At the r2SCAN+D4 level, telluronevskite (Bi3TeSe2) (metal: Al, role: anode) shows a mean voltage with Al down to 0.05 V of 0.39 V, a capacity for Al down to 0.05 V of 176 mAh/g and a change of volume with Al down to 0.05 V of 30 %.